Calculated properties

Within LDA, Al₄Te₄BrClI₂ (P1) is found to have a hole effective mass (harmonic mean over directions) of 0.679 m₀. Within evGW0@r2SCAN, ordered In₀.₂Al₀.₈Sb (Imm2) is found to have a calculated band gap of 1.5 eV. Neutral V_S (next to 3 Ta) in tantalum tungsten sulfide TaWS₄ (P-6m2) (24-atom cell, from the pure elements) was studied in optB88-vdW, where its energy of formation equals 3.4 eV. The (001) surface of LuVO4 (P2/c) (7.6 Å film) was studied in HISS, where its ionization potential (IP) equals 9.1 eV. Y₃CuAg₂Al₃ intermetallic (P-62m) was studied in LDA, where its electronic DOS in a window of about ±0.4 eV centered on the Fermi energy equals 0.567 states/eV per atom. Within r²SCAN, the (001) facet of cesium ytterbium iodide CsYbI₃ (Pnma) (12.5 Å film) is found to have a calculated band gap of 1.2 eV. Neutral V_Pb (next to 3 S and 3 Te) in ordered PbS₀.₅Te₀.₅ (P-1) (32-atom cell, from the pure elements) was studied in LDA (remark: doubtful: it includes the strain energy of another functional's geometry), where its energy of formation equals 1.8 eV. Within r²SCAN, N_C in Pt₂LaB₂C (I4/mmm) (1 in 5) is found to have an electronic DOS in a window of about ±0.4 eV centered on the Fermi energy of 0.342 states/eV per atom. The (110) facet of TaV₅W₄ intermetallic (P4/mmm) (8.7 Å film) was studied in PBEsol, where its electronic DOS in a window of about ±0.2 eV centered on the Fermi energy equals 1.015 states/eV per atom. Within PET-OMat-S+D3(BJ) (machine-learned potential), ordered ZnAs₁.₂₅P₀.₇₅ (P1) is found to have a formation energy of -0.1 eV per atom. A neutral Al-on-La antisite in LaIr2Al3 (Cmcm) (24-atom cell, from the pure elements) was studied in r2SCAN+SOC (remark: doubtful: it includes the strain energy of another functional's geometry), where its energy of formation equals 3.0 eV. An atomically thin sheet of SnAsSe₃ (P6₃mc) (2 layers) was studied in r2SCAN+D3(BJ), where its avg. NN distance r_NN equals 2.702 Å, its distance between the outermost atomic planes equals 16.16 Å and its mean interlayer distance equals 9.547 Å. Neutral V_At in AlSeAt (C2/m) (36-atom cell) was studied in r2SCAN+D3(BJ), where its M_tot per cell equals 1 μB and its maximum site-projected spin moment equals 0.212 μB. The (110) facet of Y₅Ru₄Ni intermetallic (P4/mmm) (7.1 Å film) was studied in r2SCAN+rVV10, where its γ_surf equals 1.9 J m⁻². Within r²SCAN, Ta_V (site 1 of 3) in V₅Ni intermetallic (C2/m) (1 in 20) is found to have an electronic DOS in a window of about ±0.4 eV centered on the Fermi energy of 1.163 states/eV per atom. Within MACE-MPA-0 (machine-learned potential), a neutral N vacancy (site 1 of 5) in Al2B4N5As (Cm) (24-atom cell, from the pure elements) is found to have an energy of formation of 3.3 eV. Ni_Pt (site 2 of 3) in Pt₅Zn intermetallic (P4/mmm) (1 in 20) was studied in PBEsol, where its electronic DOS in a window of about ±0.4 eV centered on the Fermi energy equals 1.103 states/eV per atom. An atomically thin sheet of SiTe (Cmc2₁) (3 layers) was studied in MS2, where its ionization potential (IP) equals 4.6 eV. RbHS(010) surface (P2₁/m) (20.2 Å film) was studied in HLE17, where its calculated band gap equals 4.0 eV. Within SCAN+rVV10, neutral Mgᵢ in Mg₂Ag₅Cu intermetallic (Pbam) (32-atom cell, from the pure elements) (remark: doubtful: it includes the strain energy of another functional's geometry) is found to have an energy of formation of 1.1 eV. Within mBEEF, the (010) facet of yttrium selenide Y₂Se₃ (C2/c) (12.0 Å film) (remark: doubtful: it includes the strain energy of another functional's geometry) is found to have a γ_surf of 0.4 J m⁻². Neutral Ir_Si in strontium iridium cobalt silicide Sr₂IrCoSi₂ (P-4m2) (24-atom cell, from the pure elements) was studied in r2SCAN+rVV10, where its energy of formation equals 3.1 eV. Within HSE12s, Al₂GaAs₂Sb (Imm2) is found to have a calculated minimum direct energy gap of 1.666 eV. Neutral V_Ca (next to 2 Ba, 6 Ca and 4 Sr) in Ba₃Sr₃Ca₈ intermetallic (P-1) (28-atom cell) was studied in PBEsol, where its electronic DOS in a window of about ±0.4 eV centered on the Fermi energy equals 1.428 states/eV per atom.